Computed values

| Formula | Symmetry | Method | Remark | Result |
|---|---|---|---|---|
| palladinite (PdO) | - | r2SCAN+rVV10//rev-vdW-DF2 | not checked against measurements; counts from a falsely ferromagnetic state of an element | heat of formation at 298 K from solid palladium and O2 gas at 1 bar, with harmonic phonons -0.605 eV per atom |
| ZrZn22 | Fd-3m | r2SCAN+rVV10//rev-vdW-DF2 | not checked against measurements | heat of formation at 298 K from harmonic phonons -0.080 eV per atom |
| MoP4 | C2/c | r2SCAN+rVV10//rev-vdW-DF2 | not checked against measurements | heat of formation at 298 K from solid molybdenum and black phosphorus, with harmonic phonons -0.406 eV per atom |
| CoI2 | C2/m | rev-vdW-DF2 | not checked against measurements; open d shells are described poorly without a U | heat of formation at 298 K from solid cobalt and I2 gas at 1 bar, with harmonic phonons -0.270 eV per atom |
| tetragonal ZnF2 | - | optB88-vdW//rev-vdW-DF2 | not checked against measurements | heat of formation at 298 K from solid zinc and F2 gas at 1 bar, with harmonic phonons -2.466 eV per atom |
| NbCl4 | C2/m | rev-vdW-DF2 | not checked against measurements | heat of formation at 298 K from solid niobium and Cl2 gas at 1 bar, with harmonic phonons -1.456 eV per atom |
| tetragonal Pt2Si | - | r2SCAN+rVV10//rev-vdW-DF2 | - | heat of formation at 298 K from harmonic phonons -0.751 eV per atom |
| monoclinic MoO2 | - | optB88-vdW//rev-vdW-DF2 | not checked against measurements | heat of formation at 298 K from solid molybdenum and O2 gas at 1 bar, with harmonic phonons -2.175 eV per atom |
| Zr3Al | Pm-3m | rev-vdW-DF2 | - | heat of formation at 298 K from harmonic phonons -0.311 eV per atom |
| MoCl3 | C2/c | RPBE//rev-vdW-DF2 | not checked against measurements; open d shells are described poorly without a U | heat of formation at 298 K from solid molybdenum and Cl2 gas at 1 bar, with harmonic phonons -0.790 eV per atom |
| MoZn6 | Fm-3m | RPBE//rev-vdW-DF2 | not checked against measurements | heat of formation at 298 K from harmonic phonons -0.034 eV per atom |
| B6O | R-3m | optB88-vdW//rev-vdW-DF2 | not checked against measurements | harmonic formation enthalpy at 298 K relative to α-B and gaseous O2 at 1 bar -0.748 eV per atom |
| Ti3B4 | Immm | optB88-vdW//rev-vdW-DF2 | not checked against measurements | heat of formation at 298 K from harmonic phonons -0.937 eV per atom |
| beta-PtI2 | - | r2SCAN+rVV10//rev-vdW-DF2 | not checked against measurements | heat of formation at 298 K from solid platinum and I2 gas at 1 bar, with harmonic phonons -0.426 eV per atom |
| CrB-type ScSi | Cmcm | r2SCAN+rVV10//rev-vdW-DF2 | counts from a magnetic state of an element, which rev-vdW-DF2 finds nonmagnetic | heat of formation at 298 K from harmonic phonons -0.900 eV per atom |
| Ir4Si5 | P21/m | rev-vdW-DF2 | - | heat of formation at 298 K from harmonic phonons -0.626 eV per atom |
| alpha-PtI4 | - | r2SCAN+rVV10//rev-vdW-DF2 | not checked against measurements | heat of formation at 298 K from solid platinum and I2 gas at 1 bar, with harmonic phonons -0.474 eV per atom |
| NbCl5 | C2/m | optB88-vdW//rev-vdW-DF2 | not checked against measurements; has imaginary modes | heat of formation at 298 K from solid niobium and Cl2 gas at 1 bar, with harmonic phonons -1.509 eV per atom |
| delta3-MoN | - | r2SCAN+rVV10//rev-vdW-DF2 | not checked against measurements | heat of formation at 298 K from solid molybdenum and N2 gas at 1 bar, with harmonic phonons -0.588 eV per atom |
| L10 PdZn | - | r2SCAN+rVV10//rev-vdW-DF2 | not checked against measurements; counts from a falsely ferromagnetic state of an element | heat of formation at 298 K from harmonic phonons -0.597 eV per atom |
| WB4 | P63/mmc | rev-vdW-DF2 | not checked against measurements | heat of formation at 298 K from harmonic phonons -0.247 eV per atom |
| hexagonal VSi2 | - | optB88-vdW//rev-vdW-DF2 | - | heat of formation at 298 K from harmonic phonons -0.323 eV per atom |
| α-B2O3 | P3121 | RPBE//rev-vdW-DF2 | not checked against measurements; has imaginary modes | harmonic formation enthalpy at 298 K relative to α-B and gaseous O2 at 1 bar -2.182 eV per atom |
| WC-type MoC | - | r2SCAN+rVV10//rev-vdW-DF2 | not checked against measurements | heat of formation at 298 K from harmonic phonons -0.214 eV per atom |